DFT results

A15 Ta3Ge (space group Pm-3n) by r2SCAN+rVV10 -> density of states within about 0.2 eV of the Fermi level 1.009 states/eV per atom
CsPbCl3 (space group R3m), +0.5% biaxial strain parallel to (0001) by RPBE -> theoretical smallest direct gap 1.906 eV